Computed values

Calculations on NaCl-type ZnS with GGA-PBEsol yield a relative energy vs. the P63mc polymorph of 268.7 meV/atom.